When Fe_Si⁰ in FeSiTi [Pnma] (24-atom supercell, referenced to the pure elements) is calculated with r²SCAN+rVV10, the energy of formation is 3.49 eV.
We ran HISS on Li4NpO5 [I4/m] (remark: doubtful) and found that its theoretical largest E_g near the Fermi energy is 4.739 eV.